LDA gives TiV3Mo2C3 in P3m1 a density of states within about 0.2 eV of the Fermi level of 0.621 states/eV per atom.

r2SCAN+SOC gives Ir5Ni in P4/mmm a density of states within about 0.2 eV of the Fermi level of 0.948 states/eV per atom.

r2SCAN predicts that SrPtZn in P-6m2 has a density of states within about 0.2 eV of the Fermi level of 0.370 states/eV per atom, a Drude plasma energy (mean over directions) of 4.946 eV, a Drude plasma energy (in the basal plane) of 5.432 eV, a Drude plasma energy (along c) of 3.793 eV, a resistivity times mean free path, ρλ (mean over directions) of 16.85 10⁻¹⁶ Ω m² and a resistivity times mean free path, ρλ (in the basal plane) of 14.63 10⁻¹⁶ Ω m².

rev-vdW-DF2 gives LaIrZn in P-6m2 (+2.4% uniaxial deformation along [1-100]) a density of states within about 0.2 eV of the Fermi level of 0.506 states/eV per atom, a mean Fermi velocity of 4.139 10⁵ m/s, an energy relative to the unstrained cell of 0.726 meV/atom and a uniaxial stress, positive in tension of 0.179 GPa.

r2SCAN+rVV10 predicts that MgNiSb in F-43m (with the lattice vectors of InNiSb) has a density of states within about 0.2 eV of the Fermi level of 0.517 states/eV per atom, a mean Fermi velocity of 6.391 10⁵ m/s and a largest spin moment on one atom of 0.000 μB.

r2SCAN predicts that ordered ZrCuGe0.5Si0.5P in P-4m2 has a density of states within about 0.2 eV of the Fermi level of 0.137 states/eV per atom.

LDA predicts that PtNi3Ge2 in P4mm has a density of states within about 0.2 eV of the Fermi level of 0.222 states/eV per atom.

r2SCAN gives MgTiPtPd in F-43m a density of states within about 0.2 eV of the Fermi level of 0.719 states/eV per atom, a mean Fermi velocity of 3.979 10⁵ m/s, a Drude plasma energy (mean over directions) of 4.490 eV and a resistivity times mean free path, ρλ (mean over directions) of 10.18 10⁻¹⁶ Ω m².

r2SCAN gives Co2TaSi2 in I4/mmm a density of states within about 0.2 eV of the Fermi level of 0.412 states/eV per atom, a Drude plasma energy (mean over directions) of 4.720 eV, a Drude plasma energy (in the basal plane) of 3.954 eV, a Drude plasma energy (along c) of 5.963 eV, a resistivity times mean free path, ρλ (mean over directions) of 11.92 10⁻¹⁶ Ω m² and a resistivity times mean free path, ρλ (in the basal plane) of 16.09 10⁻¹⁶ Ω m².

r2SCAN gives MnCoTe in F-43m (+1.5% uniaxial strain along [111]) a density of states within about 0.2 eV of the Fermi level of 0.433 states/eV per atom, a mean Fermi velocity of 4.587 10⁵ m/s, a spin polarisation near the Fermi level of 96.51 %, a largest spin moment on one atom of 3.864 μB, an energy relative to the unstrained cell of 1.580 meV/atom and a uniaxial stress, positive in tension of 2.010 GPa.

PBEsol predicts that AgCuSb in F-43m has a density of states within about 0.2 eV of the Fermi level of 0.326 states/eV per atom, a mean Fermi velocity of 10.20 10⁵ m/s, a Drude plasma energy (mean over directions) of 6.974 eV and a resistivity times mean free path, ρλ (mean over directions) of 10.62 10⁻¹⁶ Ω m².

SOGGA11 predicts that BaCaCuGa in R3m has a density of states within about 0.2 eV of the Fermi level of 0.770 states/eV per atom and a mean Fermi velocity of 2.683 10⁵ m/s.

PBEsol gives Hf3O in R-3c a density of states within about 0.2 eV of the Fermi level of 0.313 states/eV per atom.

LDA predicts that Mn2CoGa in F-43m ((001) biaxial strain, ε = +1.2%) (remark: doubtful) has a density of states within about 0.2 eV of the Fermi level of 0.318 states/eV per atom, a mean Fermi velocity of 1.713 10⁵ m/s, a spin polarisation near the Fermi level of 67.75 %, a largest spin moment on one atom of 2.237 μB, an energy relative to the unstrained cell of 2.612 meV/atom and a mean in-plane stress, positive in tension of 3.281 GPa.

r2SCAN gives In2AgZn in Pm (with the lattice vectors of Au2AgZn) a density of states within about 0.2 eV of the Fermi level of 0.315 states/eV per atom, a mean Fermi velocity of 11.38 10⁵ m/s, a Drude plasma energy (mean over directions) of 9.839 eV and a resistivity times mean free path, ρλ (mean over directions) of 7.287 10⁻¹⁶ Ω m².

r2SCAN+D3(BJ) predicts that Zr2TiN3 in Immm has a density of states within about 0.2 eV of the Fermi level of 0.391 states/eV per atom.

HSE12+SOC gives CaAg2Ga3 in P6/mmm (remark: doubtful: the k-mesh, or the interpolation on it, may be too coarse) a density of states within about 0.2 eV of the Fermi level of 0.272 states/eV per atom.

PBEsol gives Fe7Al2 in P-3m1 (at p = 3 GPa) a density of states within about 0.2 eV of the Fermi level of 0.906 states/eV per atom, a spin polarisation near the Fermi level of -13.90 % and a largest spin moment on one atom of 2.267 μB.

MS1 gives ZnScSe2 in P4/mmm (on the lattice of MgScSe2) a density of states within about 0.2 eV of the Fermi level of 0.410 states/eV per atom and a mean Fermi velocity of 6.471 10⁵ m/s.

LAK gives FeCuP in P4/nmm a density of states within about 0.2 eV of the Fermi level of 0.423 states/eV per atom.

PBEsol gives Ta2W3Mn in R-3m (with the lattice vectors of Ta2V3Mn) a density of states within about 0.2 eV of the Fermi level of 1.175 states/eV per atom.

rMS-RPBEl predicts that trigonal BaSi2 in P-3m1 (+1.5% biaxial strain in the (0001) plane, other dimensions held) has a density of states within about 0.2 eV of the Fermi level of 0.266 states/eV per atom, a mean Fermi velocity of 5.558 10⁵ m/s, an energy relative to the unstrained cell of 5.010 meV/atom and a mean in-plane stress, positive in tension of 2.096 GPa.

AM05 gives TiNbGaAl in Pmmm ((100) biaxial strain, ε = +1%) a density of states within about 0.2 eV of the Fermi level of 0.566 states/eV per atom and a mean Fermi velocity of 4.779 10⁵ m/s.

mBEEF predicts that Mn2CoZn in P4mm ((100) biaxial strain, ε = -1.5%) has a density of states within about 0.2 eV of the Fermi level of 0.835 states/eV per atom, a mean Fermi velocity of 2.468 10⁵ m/s, a spin polarisation near the Fermi level of -55.81 % and a largest spin moment on one atom of 3.903 μB.